Computed values

r²SCAN+SOC run on MoSi2-type Au2Al (space group I4/mmm), Sn substituting for Al, 1 in 16 finished: DOS within ~0.4 eV of EF = 0.232 states/eV per atom
BEEF-vdW run on Br4OTlW (space group C2/m, No. 12), neutral Br vacancy (VBr) (site 1 of 2), 28-site supercell finished: DOS within ~0.4 eV of EF = 0.594 states/eV per atom
MS1 run on NbPd3Au5 (space group Imm2) finished: DOS within ~0.4 eV of EF = 0.632 states/eV per atom
DFT-PBEsol run on Ga8N3P3Sb2 (space group Pm, No. 6), neutral antisite Ga on the Sb sublattice (GaSb) (site 1 of 2), 32-site supercell finished: DOS within ~0.4 eV of EF = 0.109 states/eV per atom
rev-vdW-DF2 run on tetragonal AlPt3 (space group P4/mbm, No. 127) finished: DOS within ~0.4 eV of EF = 0.539 states/eV per atom
BEEF-vdW run on WP2 (space group Cmc21), Li substituting for W, 8.33% Li finished: DOS within ~0.4 eV of EF = 0.230 states/eV per atom
MS-PBEl run on Ca3NiCu (space group P21/m) finished: DOS within ~0.4 eV of EF = 0.538 states/eV per atom
mBEEF run on Ir7Ga (space group Fm-3m), Ni substituting for Ir (next to 12 Ir), 3.57% Ni finished: DOS within ~0.4 eV of EF = 0.782 states/eV per atom
DFT-r2SCAN run on Au2Cu2InSb (space group Imm2, No. 44) finished: DOS within ~0.4 eV of EF = 0.278 states/eV per atom
BEEF-vdW run on TaW14Zr (space group Cmmm, No. 65), neutral W vacancy (VW) (site 2 of 6), 32-site supercell finished: DOS within ~0.4 eV of EF = 0.544 states/eV per atom
vdW-DF-cx run on Sc6Sb2P (space group P-62m), In substituting for Sb, 25% In finished: DOS within ~0.4 eV of EF = 1.215 states/eV per atom
DFT-PBEsol run on AsCsMn (space group P4/nmm, No. 129), Li-on-Mn substitution (LiMn), 1/8 substitution (remark: doubtful: the cell's symmetry or starting geometry may have kept it from a lower structure) finished: DOS within ~0.4 eV of EF = 0.534 states/eV per atom, spin polarization ratio near the Fermi energy = 19.86 %, net μ_spin per cell = 3.934 μB
DFT-PBEsol run on Ti5Cu (space group Cmmm), Li substituting for Cu, 1 in 6 finished: DOS within ~0.4 eV of EF = 1.461 states/eV per atom
DFT (LDA) run on La3Ni8Sn (space group Cm, No. 8), neutral Ni vacancy (VNi) (site 4 of 4), 36-site supercell finished: DOS within ~0.4 eV of EF = 0.766 states/eV per atom
optB86b-vdW run on Ag6Cu2Pd (space group Immm, No. 71) finished: DOS within ~0.4 eV of EF = 0.272 states/eV per atom
optB86b-vdW run on Al6ScTi (space group P4/mmm, No. 123) finished: DOS within ~0.4 eV of EF = 0.424 states/eV per atom